First-principles data

Cs2Cd2SSe2 (space group C2/m) was studied in LDA, where its volume equals 31 Å³/atom.
Within GGA-PBEsol, β-SrCN2 (space group R-3m) (at 6 GPa) (remark: without LO-TO splitting) is found to have a top optical phonon of 2099 cm-1.